Simulation summary

formula & symmetry & case & method & remark & mean electron effective mass [electron masses] \\
\hline
HFeO$_{2}$ & P-1, triclinic & at 6 GPa & LDA & doubtful & 4.58 \\